{"compound": "tetragonal Al3CuMo2", "space_group": "P4/mmm", "method": "HSE", "electronic DOS in a window of about ±0.2 eV centered on the Fermi energy [states/eV per atom]": 0.394}
{"compound": "GdNi2P2", "space_group": "I4/mmm", "system": "+1.6% uniaxial strain along [100], other dimensions held", "method": "EV93", "electronic DOS in a window of about ±0.2 eV centered on the Fermi energy [states/eV per atom]": 0.339, "spin polarisation of the electronic states near the Fermi level [%]": -0.02, "maximum atom-resolved spin moment [Bohr magnetons]": 6.744}
{"compound": "orthorhombic NTa3Zn", "space_group": "Cmcm", "method": "HISS", "electronic DOS in a window of about ±0.2 eV centered on the Fermi energy [states/eV per atom]": 0.248}
{"compound": "trigonal CoH6K2Mg", "space_group": "P-3m1", "system": "P = 5 GPa", "method": "HSE", "electronic DOS in a window of about ±0.2 eV centered on the Fermi energy [states/eV per atom]": 0.229}
{"compound": "tetragonal Fe2MnNi", "space_group": "P4/mmm", "system": "biaxial ε_∥ = +1.6%, (001) plane", "method": "AM05", "remark": "doubtful", "electronic DOS in a window of about ±0.2 eV centered on the Fermi energy [states/eV per atom]": 1.073, "average v_F [10⁵ m/s]": 3.007, "spin polarisation of the electronic states near the Fermi level [%]": 9.85, "maximum atom-resolved spin moment [Bohr magnetons]": 1.863}
{"compound": "trigonal Cu5NiRh4", "space_group": "P3m1", "method": "r²SCAN", "electronic DOS in a window of about ±0.2 eV centered on the Fermi energy [states/eV per atom]": 0.826, "spin polarisation of the electronic states near the Fermi level [%]": -17.21, "maximum atom-resolved spin moment [Bohr magnetons]": 0.825}
{"compound": "tetragonal FeNi4Pd4", "space_group": "I4/mmm", "system": "biaxial ε_∥ = -1.5%, (110) plane", "method": "GGA-PBEsol", "electronic DOS in a window of about ±0.2 eV centered on the Fermi energy [states/eV per atom]": 1.023, "spin polarisation of the electronic states near the Fermi level [%]": -67.20, "maximum atom-resolved spin moment [Bohr magnetons]": 3.070, "E_strain [meV atom⁻¹]": 4.500, "mean in-plane normal stress in the tension-positive convention [GPa]": -3.931}
{"compound": "tetragonal AsGeNiZr", "space_group": "P4/nmm", "method": "TASK", "remark": "doubtful: the run may have ended in a false, metastable or unconverged electronic or spin state", "electronic DOS in a window of about ±0.2 eV centered on the Fermi energy [states/eV per atom]": 0.598, "spin polarisation of the electronic states near the Fermi level [%]": -48.64, "maximum atom-resolved spin moment [Bohr magnetons]": 0.243}